Calculated properties

Calculations on an H atom (neighbours Ga at 1.65 Å (which has 5 O), Ga at 1.72 Å (4 O); nearest O at 2.43 and 2.43 Å) at interstitial H (charge -1; as H on metal; nearest metals Ga at 1.6 Å, Ga at 1.7 Å, Ga at 2.7 Å, Ga at 3.1 Å and Ga at 3.1 Å) in amorphous indium gallium oxide with an atomic In:Ga ratio of 1:5 with r2SCAN (remark: such values missed their lab check, which had only other elements; a learned potential made the glass; usually not the lowest form at this charge) yield a ²H QCC (C_Q) of 0.080 MHz and an electric field gradient asymmetry parameter of 0.33.
With LAK on r2SCAN geometries, we obtain for an H atom (of a hydroxyl; nearest O at 0.971 and 2.10 Å; its O has Ga at 2.03 Å (which has 5 O), Ga at 2.03 Å (5 O), In at 2.15 Å (6 O); H at 2.13 Å) at an O vacancy holding two H (charge +2; as one H on metal and a hydroxyl; the missing O was bonded to 2 In and 1 Ga; nearest metals Ga at 1.9 Å, In at 2.7 Å, Ga at 3.0 Å, Ga at 3.2 Å and In at 3.4 Å) in amorphous indium gallium oxide with an atomic In:Ga ratio of 1:2 (remark: such values missed their lab check, which had only other elements; a learned potential made the glass) a ²H QCC (C_Q) of 0.275 MHz and an electric field gradient asymmetry parameter of 0.07.
With r2SCAN, we obtain for an H atom (of a hydroxyl; nearest O at 1.027 and 1.52 Å; its O has In at 2.14 Å (which has 5 O), In at 2.28 Å (5 O), In at 2.34 Å (6 O)) at interstitial H (charge +1; as a hydroxyl; nearest metals In at 2.6 Å, In at 2.7 Å, In at 2.7 Å, In at 2.9 Å and In at 2.9 Å) in amorphous form of In$_{2}$O$_{3}$ (remark: such values missed their lab check, which had only other elements; a learned potential made the glass) a ²H QCC (C_Q) of 0.139 MHz and an electric field gradient asymmetry parameter of 0.05.
Calculations on an H atom (of a hydroxyl; nearest O at 0.992 and 1.65 Å; its O has Zn at 1.89 Å (which has 4 O), Zn at 1.89 Å (4 O)) at interstitial H (charge +1; as a hydroxyl; nearest metals Zn at 2.3 Å, Ga at 2.4 Å, Zn at 2.5 Å, Ga at 2.7 Å and Ga at 3.2 Å) in amorphous gallium zinc oxide with an atomic Ga:Zn ratio of 2:1 with r2SCAN (remark: such values missed their lab check, which had only other elements; a learned potential made the glass; includes a lasting rearrangement of the glass) yield a ²H QCC (C_Q) of 0.208 MHz and an electric field gradient asymmetry parameter of 0.09.